Within PBE, ordered Ge0.5Si2.5N4 (space group I-4) (-3% isotropic strain within the (001) plane) (remark: doubtful) is found to have an electron effective mass m* of 0.93 m_e.

CoVB2 (space group I-4m2) was studied in SevenNet-l3i5 (machine-learned potential) (remark: without LO-TO splitting), where its highest phonon wavenumber at q = 0 (without LO–TO splitting) equals 753 cm-1.

TiCrC2 (space group R-3m) (-2.4% uniaxial strain along [0001]) was studied in PBEsol (remark: without LO-TO splitting), where its highest phonon wavenumber at q = 0 (without LO–TO splitting) equals 740 cm-1.

ordered AlP0.75As0.25 (space group I-42m) (+0.5% isotropic strain within the (001) plane) was studied in GFN1-xTB (tight binding), where its energy relative to the unstrained structure equals 0.324 meV per atom and its mean biaxial stress (tension positive) equals 0.479 GPa.

ordered WSe0.5Te1.5 (space group P3m1) was studied in PBE+D3(BJ), where its calculated energy band gap equals 0.6 eV.

Within r²SCAN, SnSi2CGe2 (space group P3m1) is found to have an electronic DOS in a window of about ±0.2 eV centered on the Fermi energy of 0.243 states/eV per atom.

6H-SiC was studied in PET-MAD-S 1.6 (machine-learned potential), where its E_f equals -0.3 eV per atom. As measured, it has a formation enthalpy of -0.329 eV/atom (6H).

Within SevenNet-l3i5 (machine-learned potential), Mg2SrN2 (space group P4mm) (-0.5% axial strain in the [100] direction) is found to have a mean atomic volume of 17 A^3/atom.

ordered W0.25Mo0.75 (space group P4/mmm) was studied in EAM (force field), where its elastic modulus C44 equals 123.5 GPa, its Poisson's ratio (Voigt–Reuss–Hill average) equals 0.306, its polycrystalline longitudinal sound velocity equals 6.157 km s⁻¹, its polycrystalline shear wave velocity equals 3.258 km s⁻¹ and its Debye temperature (elastic) equals 432.4 K.

Within PBE+D3, BiRb6As (space group P4/mmm) (at 3 gigapascals) is found to have a mean atomic volume of 35 A^3/atom.

In4Te2SeS (space group P3m1) (-1% axial strain in the [11-20] direction) was studied in PBE+D3(BJ), where its a-axis lattice constant equals 4.142 angstrom, its unit-cell parameter c equals 16.78 angstrom, its ρ_calc equals 5.534 g/cm³, its ⟨dNN⟩ equals 2.711 angstrom, its shortest Te nearest-neighbour distance equals 2.806 angstrom and its distance from tellurium to the furthest atom in its first coordination sphere equals 2.812 angstrom.

WTiSi4 (space group F222) was studied in PBE, where its mean atomic volume equals 14 A^3/atom.